## Sr2Ga(210) surface [Pnma, No. 62]
DFT (PBEsol) results
surface energy σ: 0.6 J m-2

## Sc2TeS2(012) surface [Fddd, No. 70]
r2SCAN meta-GGA results
surface energy σ: 0.5 J m-2